compound & case & method & remark & result \\
\hline
Cl_ad on free-standing ML BiOCl & - & DFT-HSE06 & such sites, shapes and spins missed their lab check & total spin moment, charge state +1 2 Bohr magnetons; total spin moment, charge state 0 1 Bohr magnetons; total spin moment, charge state -1 0.0 Bohr magnetons; total spin moment, charge state -2 1 Bohr magnetons \\
interstitial H at the interface between SiO2 and Si0.75Ge0.25(110) strained to the Si lattice & Si0.75Ge0.25, 9.5 Å from interface 2, bonding to Si: 2 at charge +1, 1 at charge -1 & DFT-HSE06 & one site in one model & net spin polarization N↑ − N↓ in charge state 0 1 Bohr magnetons; shortest interatomic distance from the H atom to a bonded neighbour, Si, charge state 0 1.615 angstrom; q_IAO(H), charge state 0 -0.11 e; Hirshfeld spin population of the most spin-polarized atom, Si, charge state 0 0.22 Bohr magnetons \\
Cl on an outer site of S in free-standing monolayer TiS3 & - & DFT-HSE06 & such sites, shapes and spins missed their lab check & total spin moment, charge state -1 0.0 Bohr magnetons; dNN(Cl–Ti), q = -1 2.50 angstrom; net atomic charge of Cl from Bader analysis, charge state -1 -0.59 e \\
H interstitial near the interfaces of a ZrO2/SiO2/Si(001) gate stack & d = 0.7 Å into a-SiO2 from the first SiO2/ZrO2 interface (interface 2), 1×O in the +1 state, 1×Zr in the -1 state & DFT-HSE06 & one site in one model & net spin polarization N↑ − N↓ in charge state +1 0.00 Bohr magnetons; shortest interatomic distance from the H atom to a bonded neighbour, O, charge state +1 0.961 angstrom; q_IAO(H), charge state +1 0.43 e \\